GAM predicts that Hf$_{2}$Ta$_{2}$CN$_{3}$ (Cmmm) has an E$_{form}$ of -0.51 eV per atom. AM05 gives Na$_{2}$LiRhH$_{6}$ (P$\bar{3}$m1) an E$_{form}$ of -0.35 eV per atom. AM05 gives Zn5S4Te (I-4) an E$_{form}$ of -0.66 eV per atom. PBEsol gives BaPdSiGe2 (I4mm) an E$_{form}$ of -0.62 eV per atom. PBEsol predicts that Ti5Pt3 (P4/mmm) has an E$_{form}$ of -0.72 eV per atom. PBEsol gives SrCa$_{2}$I$_{6}$ (P$\bar{6}$) an E$_{form}$ of -1.78 eV per atom. PET-OMat-S (machine-learned potential) gives LaCo2SnSi (I4mm) an E$_{form}$ of -0.52 eV per atom. r2SCAN gives ordered Ge$_{0.5}$Sn$_{2.5}$C (R3m) an E$_{form}$ of 0.58 eV per atom. r2SCAN gives Cu$_{3}$Si (P4/mmm) an E$_{form}$ of 0.08 eV per atom. Experiment gives Cu3Si (phase not stated) a formation enthalpy of -13.6 kJ/mol. PET-OMat-S (machine-learned potential) predicts that TaWMo$_{4}$ (P$\bar{3}$m1) has an E$_{form}$ of -0.08 eV per atom. r2SCAN predicts that Cu$_{2}$CdSiS$_{2}$Te$_{2}$ (C2) has an E$_{form}$ of -0.41 eV per atom. SevenNet-l3i5 (machine-learned potential) gives PtCuAl2 (I-4m2) an E$_{form}$ of -0.64 eV per atom. r2SCAN gives FeB$_{2}$ (Pmmn) an E$_{form}$ of -0.11 eV per atom. rVV10 predicts that Sn$_{2}$Sc$_{2}$Te$_{5}$ (P$\bar{3}$m1) has an E$_{form}$ of -0.74 eV per atom. PBEsol gives GeMoCSn (P$\bar{4}$m2) an E$_{form}$ of 0.68 eV per atom. r2SCAN predicts that Sr$_{2}$AgAuCu$_{2}$Si$_{4}$ (C222) has an E$_{form}$ of -0.38 eV per atom. r2SCAN predicts that Cd$_{2}$ZnS$_{2}$Se (Imm2) has an E$_{form}$ of -0.84 eV per atom. SevenNet-l3i5 (machine-learned potential) predicts that Ta$_{2}$NiPdAl$_{2}$ (C2/m) has an E$_{form}$ of -0.48 eV per atom. r2SCAN predicts that Ag2ZnO2 (Ibam) has an E$_{form}$ of -0.63 eV per atom. LDA gives CuIn$_{3}$As$_{2}$Se$_{2}$ (P$\bar{4}$m2) (remark: doubtful: it includes the strain energy of another functional's geometry) an E$_{form}$ of -0.29 eV per atom. LDA predicts that YVO$_{4}$ (I4$_{1}$/amd) has an E$_{form}$ of -3.44 eV per atom. mBEEF predicts that SrPdSi$_{3}$ (I4mm) has an E$_{form}$ of -0.48 eV per atom. PET-OMAD-S (machine-learned potential) gives Pb$_{2}$SbI (R$\bar{3}$m) an E$_{form}$ of -0.29 eV per atom. r2SCAN+D4 predicts that Ba$_{2}$Zn$_{2}$O$_{2}$SeTe (P3m1) (remark: doubtful: it includes the strain energy of another functional's geometry) has an E$_{form}$ of -1.93 eV per atom. PET-OMat-S (machine-learned potential) gives NaCdP (P6$_{3}$/mmc) an E$_{form}$ of -0.28 eV per atom. MACE-MPA-0 (machine-learned potential) gives CsKTe (R$\bar{3}$m) an E$_{form}$ of -1.04 eV per atom. LDA gives In$_{2}$STe$_{2}$ (I4$_{1}$md) an E$_{form}$ of -0.31 eV per atom. PET-OMat-S (machine-learned potential) predicts that ordered Mg$_{0.75}$Cd$_{0.125}$Zn$_{0.125}$ (I4/mmm) has an E$_{form}$ of -0.03 eV per atom. BLYP gives PdAuCuIn (Pmmm) an E$_{form}$ of -0.16 eV per atom. r2SCAN gives LaThSe4Cl4 (C2) (remark: doubtful: it includes the strain energy of another functional's geometry) an E$_{form}$ of -1.83 eV per atom. r2SCAN gives Mg2BiSbO6 (R-3) an E$_{form}$ of -2.00 eV per atom. r2SCAN+SOC predicts that Na$_{4}$SiCN$_{4}$ (C2/m) (remark: doubtful: it includes the strain energy of another functional's geometry) has an E$_{form}$ of -0.39 eV per atom.